Calculations on ordered Ba$_{0.25}$Sr$_{0.75}$ZrO$_3$ (space group Pm, #6) with DFT (r2SCAN) yield a highest phonon frequency ω$_{max}$ of 791 1/cm, an average phonon frequency of 294 1/cm, a Debye temperature from the mean lattice vibrational frequency of 565 K, a maximum phonon gap of 134 1/cm, a vibrational energy at 0 K of 54.7 meV/atom and a c$_v$ at 298 K of 0.430 J/(g K).

Calculations on CdInSbS (space group R3m) (at 300 K) with r2SCAN+rVV10 yield an a-axis phonon thermal conductivity κ$_{ph}$ of 7.1 W m⁻¹ K⁻¹, a b-axis lattice thermal conductivity of 7.1 W m⁻¹ K⁻¹ and a LTC along the c-axis of 6.5 W m⁻¹ K⁻¹.

With r2SCAN+SOC, we obtain for p-type carriers in Pr$_2$NCl$_3$ (space group Ibam, #72) a thermopower S with 1e+18 carriers/cm³ at 300 K of 725 μV/K, a thermopower S with 1e+19 carriers/cm³ at 300 K of 526 μV/K, a thermopower S with 1e+20 carriers/cm³ at 300 K of 331 μV/K and a thermopower S with 1e+21 carriers/cm³ at 300 K of 145 μV/K.

Calculations on Y$_3$IrAl$_3$Si$_2$ (space group P$\bar{6}$2m, #189) with DFT (r2SCAN) yield a density of states at the Fermi level with spin-orbit coupling of 0.25 per eV per atom and an atomisation energy per atom including spin-orbit effects of 5.23 eV/atom.

With DFT (r2SCAN), we obtain for CaPtIn$_2$ (space group Cmcm, #63) an average second-order on-site IFC of Ca atoms of 60 N/m, an average second-order on-site IFC of Pt atoms of 110 N/m and an average second-order on-site IFC of In atoms of 94 N/m.

Calculations on Rb$_3$TaS$_4$ (space group Pnma, #62) with r2SCAN+rVV10 (remark: without LO-TO splitting) yield an ω$_{max}$(Γ) of 447 1/cm.

With DFT (r2SCAN), we obtain for BaGe$_2$P$_2$ (space group P4$_2$mc, #105) (T = 600 K) a median mean free path of heat carriers of 32 nm, a median heat-carrier speed of 2.5 km s⁻¹ and a median τ$_{ph}$ (heat carriers) of 12 ps.

With PBEsol+U, we obtain for Ag3FeF8 (space group P1) a vibrational frequency with the highest IR intensity of 394 1/cm, an infrared intensity I$_{IR}$ of the strongest IR-active phonon of 365 km/mol, a ΣI_IR of 2773 km/mol and a largest ω$_{LO}$ among the polar modes of 543 1/cm.

Calculations on AuGeP (space group C2, #5) with DFT (r2SCAN) (remark: signs depend on the cell's orientation) yield a piezoelectric coefficient e14 of -0.08 C/m², a piezoelectric coefficient e16 of 0.11 C/m², a piezoelectric coefficient e21 of 0.06 C/m², a piezoelectric coefficient e22 of -0.11 C/m², a piezoelectric coefficient e23 of 0.16 C/m² and a piezoelectric coefficient e25 of -0.12 C/m².

Calculations on EuMgPd (space group Pnma, #62) with DFT-PBEsol yield a ρ (I ∥ a) at 300 K of 16 uOhm cm, a resistivity ρ$_b$ at T = 300 K of 14 uOhm cm and a c-axis resistivity at 300 K of 24 uOhm cm.

Calculations on Y$_{11}$Nb$_3$O$_{24}$ (space group P1, #1) with DFT (r2SCAN) (remark: signs depend on the cell's orientation) yield an EO coefficient r33 of 3.14 pm/V, an EO coefficient r43 of 2.45 pm/V, an EO coefficient r32 of 2.11 pm/V, an EO coefficient r41 of -1.65 pm/V, an EO coefficient r11 of -1.37 pm/V and an EO coefficient r22 of 1.31 pm/V.

With HSE06+SOC, we obtain for Ca3PbH2 (space group Cmcm) a n$_i$ at 300 K of 4.8e+16 cm^-3, a n$_i$ at 600 K of 1.9e+18 cm^-3 and a n$_i$ at 900 K of 9.7e+18 cm^-3.